Simulation summary

When OsBe₈Zn₇S₁₆ in P1, triclinic is calculated with r2SCAN meta-GGA, the cell volume per atom is 16.9 Å3/atom.
We ran DD-RSH-CAM with spin-orbit coupling on GaMg₂AgTe₄ in I4̄2m, tetragonal and found that its theoretical VBM–CBM gap is 2.43 eV.
We ran r2SCAN meta-GGA on the (001) surface of Ta3In in P4/mmm (remark: on the Ta side of (001), with the saddle 0.51 eV below the gas) and found that its DFT-r2SCAN reaction barrier for H₂O dissociation starting from the free molecule and clean surface is 0.00 eV.
We ran r2SCAN+rVV10 on a (103)-oriented surface of ordered CdSn₀.₅Si₀.₅P₂ in I4̄, tetragonal (remark: may be polar) and found that its E_surf is 0.97 J/m2.
When HfMg₁₆Ge₈Si₇N₃₂ in Cm, monoclinic is calculated with r2SCANh, the cell volume per atom is 11.2 Å3/atom.
We ran r2SCAN+rVV10 on La₂I₂Br in R3̄m, rhombohedral and found that its mass per unit volume is 5.68 g/cm³, its decomposition energy (negative if stable) is 50 meV per atom, its cohesive energy (E_coh) is 4.16 eV per atom and its N(EF) is 0.54 per eV per atom.
When ZrBi₂₄Sb₇S₄₈ in P1, triclinic is calculated with r2SCAN+rVV10, the mass per unit volume is 6.07 g/cm³, the decomposition energy (negative if stable) is 46 meV per atom, the cohesive energy (E_coh) is 3.36 eV per atom and the N(EF) is 0.09 per eV per atom.
When a (011̄2)-oriented surface of BiSnZnSb in R3m, rhombohedral is calculated with RPBE, the E_surf is 0.28 J/m2.